{"compound": "the gas-phase dissociation SiF4(py) → SiF3(py) + F", "system": "py: pyridine", "method": "r²SCAN-D4//ωB97X-D3(BJ)", "remark": "not checked against measurements", "bond dissociation energy at 0 K [eV]": 5.58}
{"compound": "a single Ir adatom on Ru(10-10)", "method": "transition-state theory on PBEsol", "remark": "the same calculation in r2SCAN+rVV10 missed its lab check on barriers", "rate per path of hopping in the easiest direction (25 °C) [s⁻¹]": 1300, "rate per path of hopping in the easiest direction (100 °C) [s⁻¹]": 120000, "rate per path of hopping in the easiest direction (250 °C) [s⁻¹]": 2.2e+07, "rate per path of hopping in the easiest direction (400 °C) [s⁻¹]": 3.9e+08}
{"compound": "solid Ti(C5Me5)(C5H12NO)(Me)2 (C5H12NO has SMILES CN([O-])C(C)(C)C)", "system": "molecular solid crystallizing in P21/c, primitive cell containing 4 formula units", "method": "PBE0-D4//rev-vdW-DF2", "remark": "the same calculation in rev-vdW-DF2 missed its lab check on differences between like compounds", "static sublimation energy (no vibrations) [kJ/mol]": 97.1, "sublimation enthalpy at 298 K (estimated as the static energy minus 2RT) [kJ/mol]": 92.1, "D4 dispersion part of the static sublimation energy [kJ/mol]": 109.3}
{"compound": "aqueous cleavage of the Ga-O bond of Ga(OH)2(H2O)-OSn(OH)3 (a cluster model of an oxide of In, Ga, Zn or Sn, such as IGZO or ITO) by oxalic acid", "system": "3 extra explicit H2O, [etchant] = 1 M, incoming ligand coordinates to the metal first", "method": "ωB97M-V/C-PCM//B3LYP-D4", "remark": "this method missed its lab check; the change with temperature is unreliable; the metal has fewer neighbors than in many solids, so may react far more easily than its film; the metal may hold too few waters; ωB97M-V's barriers on metals are below measured ones; forms with a further bridge, which can be much lower, were left out", "log10 of the Eyring rate per bond in s⁻¹ (80 °C, 1 mol/L of etchant)": 3.6}